DFT results

Crystal; Case; Theory; Remark; Vacancy creation energy referred to O2 at 0 K, with no correction [eV]
shorted Hf0.5Zr0.5O2-based FeCAP (Pca21 phase, (111) orientation) with Pt(111) electrodes; 6 cation planes thick, ordered alloy, fcc Pt strained to fit the film, abrupt single-domain model, polarization counted from cubic fluorite, polarized from bottom to top, with one O vacancy just under cation plane 3 from the bottom (by its place in the cubic fluorite), on a site that is threefold in the bulk, one per 45 Å², neutral cell; RPBE on r²SCAN+rVV10 geometries; "not checked against measurements; an electrode reconstructed; includes a local reversal of the film's polarization; the defect may be spread over several sites; includes a change in the film far from the defect; includes a slide or shear of the stack; includes the electrode's rearranging"; 3.63